r²SCAN gives the (101) surface plane of tetragonal Sn2AgRh2 (P4/mbm) (thickness t = 11.4 Å) a mean distance to the nearest neighbour of 2.664 Å, a distance between the film's outermost nuclei of 10.83 Å and a shortest distance between two atoms of 2.550 Å.
r²SCAN gives the (010) surface plane of monoclinic Ca2O2Cl3 (C2/m) (thickness t = 4.0 Å) a mean distance to the nearest neighbour of 2.181 Å, a distance between the film's outermost nuclei of 4.548 Å and a shortest distance between two atoms of 1.352 Å.
r²SCAN gives the (100) surface of NiCu5 (C2/m) (15.0 Å film) a mean distance to the nearest neighbour of 2.471 Å, a distance between the film's outermost nuclei of 13.70 Å and a shortest distance between two atoms of 2.427 Å.
r²SCAN gives the (10-10) surface of layered LiMoO2 (R-3m) (4.8 Å film) a mean distance to the nearest neighbour of 1.881 Å, a distance between the film's outermost nuclei of 6.763 Å and a shortest distance between two atoms of 1.808 Å.
r²SCAN predicts that the (100) surface plane of orthorhombic Ir5V (Cmmm) (thickness t = 3.8 Å) has a mean distance to the nearest neighbour of 2.496 Å, a distance between the film's outermost nuclei of 1.844 Å and a shortest distance between two atoms of 2.446 Å.
HSE06 gives the (010) surface plane of monoclinic ZnCu2SiS3Se (Cm) (thickness t = 3.7 Å) a mean distance to the nearest neighbour of 2.206 Å, a distance between the film's outermost nuclei of 3.455 Å and a shortest distance between two atoms of 2.157 Å.
r²SCAN gives the (001) surface of Ta2Nb9 (C2/m) (6.2 Å film) a mean distance to the nearest neighbour of 2.699 Å, a distance between the film's outermost nuclei of 5.002 Å and a shortest distance between two atoms of 2.514 Å.
HSE06+D3 predicts that a sheet of SbAsTe3 (Pnma) (3 layers) has a mean distance to the nearest neighbour of 2.800 Å, a height between the outermost atoms of 21.36 Å and a mean spacing of the layers of 7.476 Å.